ordered Mg0.25Zn0.75Se (space group P-43m), interstitial Na, an ordered alloy by HSE → distance from the Na atom to its nearest neighbour, Zn (charge +1) 2.71 Å